crystal  space group  case  theory  workfunction [eV]
DyNi3Al9  R32  (0001) surface, no spin  r2SCAN  4.0